Calculated properties

binary-encounter-Bethe (BEB) theory on G0W0 levels//ωB97X-D3(BJ) gives gaseous CF3CH=CHCF3 (name: (E)-1,1,1,4,4,4-hexafluoro-2-butene) (remark: not checked against measurements) a σ$_{ion}$ (total, electron impact, 15 eV) of 0.249 Å², a σ$_{ion}$ (total, electron impact, 20 eV) of 1.79 Å², a σ$_{ion}$ (total, electron impact, 30 eV) of 5.90 Å², a σ$_{ion}$ (total, electron impact, 50 eV) of 10.6 Å², a σ$_{ion}$ (total, electron impact, 70 eV) of 12.6 Å² and a σ$_{ion}$ (total, electron impact, 100 eV) of 13.5 Å².

r2SCAN+rVV10 predicts that a C atom (bonded to 2 H, and to 3 Mo of the surface) of intact adsorbed CH2 on clean Mo(110) surface (coverage 0.89 × 10¹⁴ cm⁻²) has a minimum C–H bond length of 1.10 angstrom, a longest C–H bond length of 1.15 angstrom, a minimum adsorbate–substrate bond length d(C–Mo) of 2.16 angstrom, a maximum C–Mo bond distance to the substrate of 2.38 angstrom and a vertical offset Δz from the highest non-H atom of the pre-adsorption surface of 1.5 angstrom.